melt-quenched amorphous Si58N42 (mass density 2.717 g cm⁻³) by r2SCAN+rVV10 (remark: a learned potential made the glass) => harmonic vibrational heat capacity per unit mass at 500 K 0.922 kJ/(kg K), harmonic vibrational heat capacity per unit mass at 600 K 0.975 kJ/(kg K)